Computed values

crystal & case & theory & remark & shortest Ge-H bond distance [Å] & maximum Ge–H bond length [Å] & closest Ge–Cu contact distance to the surface [Å] & distance from Ge to the farthest surface Cu atom bonded to it [Å] & height h above the top non-H atom of the adsorbate-free slab [Å] \\
\hline
pristine copper (111) substrate & Ge atom (bonded to 3 H, and to 3 Cu of the surface; one of 2 alike) of intact adsorbed Ge2H6, at a coverage of 1.14/nm² & r2SCAN+rVV10 & partly dissociated, with a bond stretched by over 18%; at best metastable, as a reacted form is lower & 1.53 & 1.71 & 2.39 & 2.86 & 2.1 \\